First-principles data

compound & space group & functional & density of states at the Fermi level [per eV per atom] \\
\hline
LaNPRu$_{2}$ & Cmcm & r2SCAN & 0.59 \\